formula & symmetry & theory & result \\
\hline
Sc$_{5}$Ru$_{4}$Pb & P4/mmm, no. 123 & r2SCAN & PDOS(E$_{F}$) of scandium 3d orbitals per eV per atom of Sc 0.36; PDOS(E$_{F}$) of ruthenium 4d orbitals per eV per atom of Ru 0.28; PDOS(E$_{F}$) of lead 6s orbitals per eV per atom of Pb 0.033; PDOS(E$_{F}$) of lead 6p orbitals per eV per atom of Pb 0.22 \\
BaSrAgZn & F$\bar{4}$3m, no. 216 & r2SCAN & ε$_{2}$^inter(3 eV) 6.7; ε$_{2}$^inter(5 eV) 3.5 \\
Y$_{2}$AgIn$_{8}$ & P4/mmm, no. 123 & r2SCAN & EFG tensor eigenvalue V$_{zz}$ for Y -0.90 ×10²¹ V/m²; EFG asymmetry parameter η at the Y site 0.00; EFG tensor eigenvalue V$_{zz}$ for Ag 0.97 ×10²¹ V/m²; EFG asymmetry parameter η at the Ag site 0.00 \\
RbTaWO$_{6}$ & Ima2, no. 46 & r2SCAN & Ta quadrupolar coupling magnitude 1023 MHz; Ta NQR frequency ν$_{NQR}$ (highest line) 217 MHz; EFG tensor eigenvalue V$_{zz}$ for W 34.7 ×10²¹ V/m²; EFG asymmetry parameter η at the W site 0.08 \\
Ag$_{2}$Cd$_{3}$(P$_{2}$O$_{7}$)$_{2}$ & P$\bar{1}$, no. 2 & r2SCAN & average electron effective mass 0.45 m_0 \\
K$_{2}$NaCu$_{2}$Cl$_{6}$ & C2/m, no. 12 & r2SCAN+U+rVV10 & electron occupation of the 3p subshell per potassium atom 6.0; occupied K 3p band center relative to the Fermi level -12.66 eV; electron occupation of the 3d subshell per copper atom 9.6; occupied Cu 3d band center relative to the Fermi level -2.86 eV; electron occupation of the 3p subshell per chlorine atom 5.7; occupied Cl 3p band center relative to the Fermi level -2.67 eV \\
CsMnMo$_{2}$O$_{8}$ & C2/m, no. 12 & r2SCAN+U & electron occupation of the 5p subshell per cesium atom 6.0; DOS-weighted average of E − E$_{VBM}$ over occupied Cs 5p states -6.45 eV; electron occupation of the 3d subshell per manganese atom 4.8; DOS-weighted average of E − E$_{VBM}$ over occupied Mn 3d states -3.52 eV; electron occupation of the 4d subshell per molybdenum atom 3.4; DOS-weighted average of E − E$_{VBM}$ over occupied Mo 4d states -4.37 eV \\
MnSn$_{2}$Se$_{3}$ & Pnma, no. 62 & r2SCAN & average on-site plus induced spin moment μ$_{s}$ per Mn 4.9 μB \\